* film of orthorhombic MgGeN2(100) on tetragonal AgTaF6(102): r2SCAN+rVV10 with HSE06 band edges band offset VBM(MgGeN2) − VBM(AgTaF6) 0.358 eV, band offset CBM(MgGeN2) − CBM(AgTaF6) -0.675 eV
* Nb3Si4Y2 (Pnma, no. 62): HSE06 calculated electronic band gap 0.00 eV
* film of orthorhombic AlGaN2(100) [wurtzite (11-20)] on cubic ZnSe(110): r2SCAN+rVV10 with HSE06 band edges band offset VBM(AlGaN2) − VBM(ZnSe) -0.848 eV, band offset CBM(AlGaN2) − CBM(ZnSe) 1.20 eV
* BiGaGe6O16 (Pmmn, no. 59): r2SCAN bulk modulus B0 226 GPa
* (110)-oriented Al2OSc6 surface (Fm-3m, no. 225): r2SCAN+rVV10 surface energy per unit area 1.72 J/m2
* monoclinic BiVO4(010)/orthorhombic TlF(100) junction, coincidence cell 2: r2SCAN+rVV10 separation work 0.377 J/m2, shortest interatomic distance across the interface 3.13 Å, interface dipole barrier 0.626 eV
* GaPSb (Sb content 68.75%)/InAlP (In content 6.25%) heterostructure grown on In0.082Ga0.918As(001): HSE06 + spin-orbit coupling band offset CBM(In0.0625Al0.9375P) − CBM(GaP0.3125Sb0.6875) -0.510 eV, band offset VBM(GaP0.3125Sb0.6875) − VBM(In0.0625Al0.9375P) 1.54 eV, calculated energy gap of GaP0.3125Sb0.6875 0.817 eV, calculated energy gap of In0.0625Al0.9375P 1.85 eV
* Pnma YScO3(001) on P-3m1 BaMg2Sb2(10-11): r2SCAN+rVV10 with HSE06 band edges band offset VBM(YScO3) − VBM(BaMg2Sb2) -2.95 eV, band offset CBM(YScO3) − CBM(BaMg2Sb2) 2.19 eV
* HfLi2O4Sr (I-42m, no. 121): PBE0 DFT-PBE0 energy gap Eg 6.66 eV
* film of cubic Mg2Si(111) on cubic C(111): r2SCAN+rVV10 with HSE06 band edges band offset CBM(Mg2Si) − CBM(C) -3.91 eV
* orthorhombic Co2Si(001)/tetragonal ZnSb2O6(100) junction: r2SCAN+rVV10 (remark: this method failed a lab check: work of separation) separation work 2.52 J/m2
* film of cubic CsF(110) on orthorhombic SrN6(011), coincidence cell 3: r2SCAN+rVV10 with HSE06 band edges band offset VBM(CsF) − VBM(SrN6) -3.19 eV, band offset CBM(CsF) − CBM(SrN6) -0.753 eV